{"formula": "RuNi2Cu", "sg": "P-6m2", "case": "-2.25% uniaxial strain along [1-100]", "xc": "r²SCAN", "λ_e-ph": 0.304, "mean free path of electrons at 300 K [nm]": 7.493}
{"formula": "Ta₂PtAl₃ intermetallic", "sg": "P3m1", "xc": "SevenNet-0 (machine-learned potential)", "remark": "doubtful: it relaxed to a cell whose proportions differ from the given one's by over 8%; without LO-TO splitting", "ω_max(Γ) [cm-1]": 380}
{"formula": "barium indium aluminum germanide BaInAl₂Ge", "sg": "Imm2", "xc": "HSE06", "mean atomic volume [Å³/atom]": 24.9}
{"formula": "MoBr6", "sg": "R-3", "case": "at 8 GPa", "xc": "MGGAC", "remark": "doubtful: the gap is so narrow that the bands may be crossed or inverted", "computed E_g^dir [eV]": 0.086}
{"formula": "magnesium indium fluoride MgInF₆", "sg": "Fm3̄m", "xc": "r²SCAN", "electronic density of states near the Fermi level (within about 0.2 eV) [states/eV per atom]": 1.298}
{"formula": "ordered HfSn₀.₅Si₀.₅O₄", "sg": "Cmm2", "xc": "HSE06", "computed E_g^dir [eV]": 4.814}
{"formula": "ordered Hf₂In₀.₅Al₀.₅", "sg": "P6̄m2", "xc": "TM", "computed band-gap energy [eV]": 0.00}
{"formula": "sodium barium lanthanum chloride NaBaLaCl₆", "sg": "P3", "xc": "MACE-MPA-0 (machine-learned potential)", "wavenumber of the lowest-lying optical phonon at the Brillouin zone centre (negative if imaginary) [cm-1]": 54.36}
{"formula": "BaMn₂Sn₂ intermetallic", "sg": "I4/mmm", "xc": "PET-OMat-S (machine-learned potential)", "mean atomic volume [Å³/atom]": 26.5}
{"formula": "rubidium scandium telluride RbScTe₂", "sg": "R3m", "xc": "PET-OMat-S (machine-learned potential)", "mean atomic volume [Å³/atom]": 34.9}
{"formula": "ordered Hg₀.₄Zn₀.₆S₀.₄Te₀.₆", "sg": "R3m", "xc": "Stillinger-Weber (force field)", "remark": "without LO-TO splitting", "ω_max(Γ) [cm-1]": 402}
{"formula": "Li2CaOSe", "sg": "P4/mmm", "xc": "SevenNet-l3i5 (machine-learned potential)", "wavenumber of the lowest-lying optical phonon at the Brillouin zone centre (negative if imaginary) [cm-1]": -39.60}